β-Ga$_{2}$O$_{3}$ (C2/m) with 5.56% I occupancy of the O sublattice (N_I = 3.2×10²¹ cm⁻³), dopants neutral and periodically arranged, site beside 3 Ga, 1 of which tetrahedral, cell fixed at undoped r2SCAN, no SOC
functional: LAK on r2SCAN geometries
remark: not checked against measurements
spectral weight of the band crossing E$_{F}$ after unfolding: 64 %
iodine admixture in the band at the Fermi energy: 2.2 %
pre-doping band weight on the replaced atom at E$_{F}$: 3.2 %

aqueous-phase oxidation of Ge(SiH$_{3}$)(OH)$_{2}$-SiH$_{3}$ (a model cluster for SiGe) with H$_{2}$O$_{2}$ at the Ge-Si bond, 1 further explicit water, etchant at 1 mol/L, multistep oxidation
functional: PBE0-D3(BJ)/SMD//B3LYP-D4
remark: this method missed its lab check; ωB97M-V's barriers for Ge and SiGe are far above those from measured etch rates
activation free energy at 25 °C (largest rise from the reactants or any earlier minimum): 89.1 kJ/mol
log₁₀(k$_{TST}$/s⁻¹) per bond (25 °C, [etchant] = 1 M): -2.8